According to DFT (LDA), Mn3N2 (I4/mmm) (remark: not the ground state) has a total magnetic moment per atom of 1.24 μ_B/atom.

According to r²SCAN+D3(BJ), NiGa2S4 (C2/m) (-4.5% equibiaxial strain in (001)) has a total magnetic moment per atom of 0.00 μ_B/atom.

At the hybrid DFT (HSE06) level, GdPdAl (Pnma) shows a total magnetic moment per atom of 2.42 μ_B/atom.

According to LAK, Sr2MnReO6 (Fm-3m) (remark: doubtful) has a total magnetic moment per atom of 0.28 μ_B/atom. Experiment gives Sr2MnReO6 (double perovskite, P21/c) a saturation moment per atom of 0.28 μB (4.2 K, at 5 T).

At the PBEsol+U level, PrAgAl3 (I4mm) (remark: doubtful: the cell isn't fully relaxed) shows a total magnetic moment per atom of 0.39 μ_B/atom.

According to DFT (r2SCAN), FePdNi (C2/m) has a total magnetic moment per atom of 1.36 μ_B/atom.

According to TM, FeAg3 (Pm-3m) (remark: not the ground state) has a total magnetic moment per atom of 0.75 μ_B/atom.

According to DFT-PBEsol, Y2FeC (Immm) (-0.5% equibiaxial strain in (001)) has a total magnetic moment per atom of 0.19 μ_B/atom.

According to BEEF-vdW, D03 Mn3Ga (Fm-3m) (4 GPa) has a total magnetic moment per atom of 1.50 μ_B/atom. Experiment gives Mn3Ga (cubic D0_3, Fm-3m) a saturation moment per atom of 0.133 μB (film, 300 K, on V-buffered MgO, possible atomic disorder).

According to DFT (r2SCAN), KFeO6Cl (P312) (at 5 GPa) has a total magnetic moment per atom of 0.22 μ_B/atom.

At the TASK level, Cr3NbTi2N6 (P3m1) shows a total magnetic moment per atom of 0.64 μ_B/atom.

At the LMBJ level, Ba2UNiO6 (Fm-3m) shows a total magnetic moment per atom of 0.20 μ_B/atom.